DFT results

HSE06 predicts that the Fe$_{Ge}$ defect in rutile GeO$_2$ (charge 0, spin 1, about D2h symmetry, nucleus: Fe with 6 O at 1.87 to 1.88 Å, part of the defect and with the most spin) has a Voronoi spin population of the atom of 1.936 electrons, a site-projected net spin of s character (PAW sphere) of 0.010 electrons, a site-projected net spin of p character (PAW sphere) of 0.020 electrons and an atomic d spin population ρ$_d$ (PAW sphere) of 1.906 electrons.